Within r²SCAN, N substituting for O (4-fold site) in NaUO3 (space group Pnma) (1 in 24) (remark: doubtful: it includes the strain energy of another functional's geometry) is found to have a substitution energy of 4.37 eV.
Substitutional Ge on the Ga site (Ge_Ga) in cubic Co7Ga (space group Fm-3m) (1/4 substitution) was studied in PET-OMat-S (machine-learned potential), where its substitution energy equals 0.04 eV.
Substitutional P on the As site (P_As) in tetragonal Sr2As (space group I4/mmm) (1/10 substitution) was studied in r²SCAN+D3(BJ)-ATM (remark: doubtful: it includes the strain energy of another functional's geometry), where its substitution energy equals 0.30 eV.
Substitutional Pt on the Rh site (Pt_Rh) in tetragonal ScMnRh2 (space group P4/mmm) (1/16 substitution) was studied in GGA-PBEsol, where its substitution energy equals -0.46 eV.